Calculated properties

With r2SCAN meta-GGA, we obtain for wurtzite-structure AlN with 12.5% cation-site occupancy by hafnium and 4.17% charge-compensating metal-site vacancies (stress-free, one quasi-random Al40Hf6N48 cell) (remark: not checked against measurements) a lattice constant a of 3.183 Å and a lattice constant c of 4.968 Å.
Calculations on gallium-doped wurtzite Al0.75Sc0.25N (8.33% of cation sites) ((0001) film at +1% biaxial strain, one quasi-random Al32Sc12Ga4N48 cell) with DFT-LDA (remark: not checked against measurements) yield a lattice constant a of 3.236 Å and a lattice constant c of 4.915 Å.
With DFT-LDA, we obtain for lutetium-doped Al0.75Sc0.25N, hexagonal BN-like polymorph with planarity enforced, 12.5% cation-site doping (stress-free, one quasi-random Al30Sc12Lu6N48 cell) (remark: not checked against measurements) a lattice constant a of 3.447 Å and a lattice constant c of 4.290 Å.
With DFT-LDA, we obtain for wurtzite-structure GaN with 12.5% cation-site occupancy by titanium and 4.17% charge-compensating metal-site vacancies (stress-free, one quasi-random Ga40Ti6N48 cell) (remark: not checked against measurements) a lattice constant a of 3.171 Å and a lattice constant c of 5.131 Å.
With DFT (PBEsol), we obtain for layered hexagonal AlN alloyed with Mg and Ti (12.5% and 12.5% of the cation sublattice, respectively), flat layers imposed (stress-free, one quasi-random Al36Mg6Ti6N48 cell) (remark: not checked against measurements) a lattice constant a of 3.355 Å and a lattice constant c of 4.179 Å.
With DFT (PBEsol), we obtain for polar orthorhombic ZrO2 whose cation sites are 12.5% La and 6.25% Si, with 3.12% of the O sites vacant to compensate (stress-free, one quasi-random Zr26La4Si2O62 cell) (remark: not checked against measurements; the polar phase is strongly distorted) a lattice constant a of 5.343 Å, a lattice constant b of 5.114 Å and a lattice constant c of 5.147 Å.
With r2SCAN meta-GGA, we obtain for polar orthorhombic (Pca21) HfO2 with Ti on 12.5% of the cation sites ((001) film at 0% biaxial strain, one quasi-random Hf28Ti4O64 cell) (remark: not checked against measurements) a lattice constant a of 5.239 Å, a lattice constant b of 4.990 Å and a lattice constant c of 5.035 Å.
With r²SCAN+rVV10, we obtain for the 180° polarization domain wall on (10-10) in wurtzite-structure Al0.796La0.204N (the zigzag inversion boundary IDB*, one random arrangement of 216 sites) a lattice constant a (of a single domain) of 3.280 Å and a lattice constant c (of a single domain) of 5.228 Å.